Calculated properties

Crystal, Symmetry, Case, Functional, Remark, Result
Be2CuAlTe4, I-42m, -, HSE06 hybrid DFT, -, elastic stiffness constant C33 86.11 GPa; elastic stiffness constant C44 42.80 GPa; polycrystalline Poisson's ratio ν (Hill average) 0.250; longitudinal sound velocity v_l (polycrystalline) 4.404 km s⁻¹; transverse sound velocity v_t of the polycrystalline aggregate 2.542 km s⁻¹; θ_D from elastic constants 287.7 K
rhombohedral In2Al3AsBi4, "R3m, no. 160", -, DFT (PBEsol), without LO-TO splitting, maximum zone-center phonon frequency (no LO-TO splitting) 334 cm^-1
tetragonal VCuIn2, "P4/mmm, no. 123", -, r2SCAN meta-GGA, -, θ_D from elastic constants 338.4 K
orthorhombic Mo2RhAg5, "Amm2, no. 38", -, PET-OMat-S (machine-learned potential), -, enthalpy of formation 0.5 eV per atom
cotunnite-type CdF2, -, "(010) plane strained biaxially by +3%, remaining dimensions unchanged", SevenNet-l3i5+D3(BJ) (machine-learned potential), -, strain energy per atom 11.23 meV atom⁻¹; half-trace of the in-plane stress tensor (compression negative) 4.361 GPa
MgMnO2, P21/m, +2.25% shear strain between [100] and [010], DFT (PBEsol), -, largest on-site spin moment 4.307 μ_B; strain energy per atom 1.134 meV atom⁻¹; shearing stress 1.621 GPa
orthorhombic Mn4FeGe, "Cmmm, no. 65", -, MACE-MPA-0 (machine-learned potential), -, shear modulus (VRH average) 74.11 GPa; VRH-averaged elastic modulus E 196.4 GPa; polycrystalline Poisson's ratio ν (Hill average) 0.325; longitudinal sound velocity v_l (polycrystalline) 5.821 km s⁻¹; transverse sound velocity v_t of the polycrystalline aggregate 2.962 km s⁻¹; θ_D from elastic constants 439.0 K
tetragonal Cs2MgSnSe4, "I-42m, no. 121", -, r2SCAN meta-GGA, -, shear modulus (VRH average) 11.60 GPa; VRH-averaged elastic modulus E 29.34 GPa; elastic stiffness constant C11 36.67 GPa; elastic stiffness constant C12 9.50 GPa; elastic stiffness constant C13 7.13 GPa
trigonal TiTa3Co8, "P3m1, no. 156", -, PET-OMat-S (machine-learned potential), -, lowest zone-centre optic mode frequency (negative when imaginary) 45.42 cm^-1
monoclinic Rb2CaMn2Te4, "C2/m, no. 12", -, DFT (PBEsol), -, electron band mass 3.49 m_0
orthorhombic Ti3Sn, -, -1.5% isotropic strain within the (001) plane, DFT (PBEsol), -, theoretical band gap 0.0 eV
tetragonal Cd2CoPtN, "P4/mmm, no. 123", -, PET-OMat-S (machine-learned potential), -, enthalpy of formation 0.2 eV per atom
monoclinic Ag4Al3GaTe8, "Cm, no. 8", uniaxial strain ε = -1.5% along [001], SevenNet-l3i5 (machine-learned potential), -, strain energy per atom 0.780 meV atom⁻¹; uniaxial stress (tension positive) -0.521 GPa
orthorhombic NbRuO4, "Cmmm, no. 65", in the NbGeO4 lattice, r2SCAN meta-GGA, -, average nearest-neighbor distance 1.958 Å; average Ru-site bond length (6 nearest neighbors) 1.977 Å
rhombohedral CdCr2GeO6, "R3, no. 146", -, PBEsol+DMFT, -, largest screened d-shell local moment in the paramagnetic phase 2.928 μ_B; largest instantaneous d-shell magnetic moment 3.059 μ_B
Mn2FeAl2B2, Cmmm, -, DFT (PBEsol), -, theoretical density 5.940 g cm⁻³; average nearest-neighbor distance 2.104 Å; unit-cell parameter a 2.865 Å; unit-cell parameter b 16.55 Å; lattice parameter c 2.847 Å; average Fe-site bond length (8 nearest neighbors) 2.429 Å
hexagonal MoReTe4, "P-6m2, no. 187", -, DFT-LDA, -, net magnetization 0.0 μ_B/atom
tetragonal FeIn3, "P42/mnm, no. 136", -, PET-OMat-S (machine-learned potential), -, shear modulus (VRH average) 39.80 GPa; VRH-averaged elastic modulus E 101.7 GPa; elastic stiffness constant C11 122.9 GPa; elastic stiffness constant C12 51.41 GPa; elastic stiffness constant C13 60.01 GPa; elastic stiffness constant C33 99.40 GPa
HfZrTiRuN4, P2/m, -, DFT (PBEsol), -, mean density of states in a window of roughly ±0.2 eV centred on E_F 0.669 states/eV per atom
monoclinic NiSb2Se6, "C2/m, no. 12", -, r²SCAN+rVV10, -, mean density of states in a window of roughly ±0.2 eV centred on E_F 0.423 states/eV per atom
tetragonal HgBr, "I4/mmm, no. 139", in the HgCl lattice, r²SCAN+rVV10, -, theoretical band gap 1.6 eV
monoclinic VFe5S8, "Pm, no. 6", -2.4% isotropic strain within the (001) plane, DFT (PBEsol), -, mean density of states in a window of roughly ±0.4 eV centred on E_F 0.719 states/eV per atom; strain energy per atom 10.70 meV atom⁻¹; half-trace of the in-plane stress tensor (compression negative) -4.934 GPa
L12 Fe3Ga, Pm-3m, "+1.5% uniaxial strain along [111], other dimensions held", HISS, "doubtful: the cells may be in different spin or electronic states, so their differences needn't come from the stated change", net magnetization 2.1 μ_B/atom
PtRuGeSi, Pm, -, SevenNet-0 (machine-learned potential), doubtful: it relaxed to a cell whose proportions differ from the given one's by over 8%, shear modulus (VRH average) 27.86 GPa; VRH-averaged elastic modulus E 77.60 GPa; polycrystalline Poisson's ratio ν (Hill average) 0.393; longitudinal sound velocity v_l (polycrystalline) 3.849 km s⁻¹; transverse sound velocity v_t of the polycrystalline aggregate 1.617 km s⁻¹; θ_D from elastic constants 218.6 K